The reaction Ge-H* + Ru(tmm)(CO)3 → Ge-Ru(CO)3(tmm·H)* (Ru(tmm)(CO)3 = tricarbonyl(trimethylenemethane)ruthenium) on H/Si0.5Ge0.5(100)-(2×1) (two H per dimer, one on each atom) (lateral cell area: 1.22 nm²) was studied in r2SCAN+rVV10 (remark: not checked against measurements; one random arrangement of the alloy), where its reaction energy from the separated reactants to the adsorbed products equals -1.11 eV. The reaction Si-C + CH3OH → Si-OCH3 + H-C of one molecule with one Si-C bond in non-crystalline SiCN hydrogenated to 39 at.% H (cell formula Si36N22C28H54) (at one 1.89 Å Si–C bond selected for a low-energy product, attacked Si coordinated by 1 H, 1 N and 2 C, leaving C by 1 H and 3 Si at 90°, 110° and 146° to that bond) was studied in r2SCAN+rVV10 (remark: this method missed its lab check on reaction energies; the glass is a bond-switching model), where its ΔE_rxn (vs. free molecule + empty glass, negative = favourable) equals -2.24 eV. Within rev-vdW-DF2, the Langmuir–Hinshelwood step HCl* + O* → OH* + Cl* on Si-terminated CoSi2(111) (remark: not checked against measurements) is found to have a reaction energy for separately adsorbed reactants and products of -1.29 eV. CH3OH(ads) → CH3(ads) + OH(ads) on Mo(110) was studied in RPBE//rev-vdW-DF2 (remark: not checked against measurements), where its reaction energy for separately adsorbed reactants and products equals -1.57 eV. Within PBE0-D3(BJ) on r2SCAN+rVV10 geometries, the reaction Si-O + HBr → Si-Br + H-O of one molecule with one Si-O bond in organosilicate glass (SiCOH) with CH3/Si = 2/3 (Si27C18O45H54 model) (representative scissile bond of 1.61 Å, attacked Si center 4-fold coordinated by O, departing O 2-fold by Si with a bond angle of 145°) (remark: the same calculation in r2SCAN+rVV10 missed its lab check on reaction energies; the glass is a bond-switching model) is found to have a ΔE_rxn (vs. free molecule + empty glass, negative = favourable) of 0.55 eV. Within rev-vdW-DF2, the reaction RuO(tmm)* → RuO* + tmm* on Ru(10-15) (tmm: trimethylenemethane) (remark: this method puts whole depositions too far uphill) is found to have a reaction energy for separately adsorbed reactants and products of -0.06 eV. Within HSE06-D3(BJ)//r2SCAN+rVV10, the reaction [C2H3O2]* + HfCpCl3 → Cl* + [C2H3O2]Hf(C5H5)Cl2 (HfCpCl3 = trichloro(cyclopentadienyl)hafnium) at a full inhibitor layer of acetic acid (bound by AcOH + OH* → C2H3O2* + H2O; 3.4 per nm²), less one molecule per cell, on amorphous SiO2 with 4.1 OH per nm² (1.45 nm² cell) (remark: not checked against measurements; one patch of a glass that a learned potential made; the slab has a lower form) is found to have a reaction energy from the separated reactants to the adsorbed products of -0.75 eV and a reaction energy from the separated reactants to the separated products of 0.31 eV. Within RPBE//rev-vdW-DF2, SiHCl2* → SiHCl* + Cl* on the Si-terminated NbSi2(10-12) surface (remark: not checked against measurements) is found to have a reaction energy for separately adsorbed reactants and products of -0.63 eV.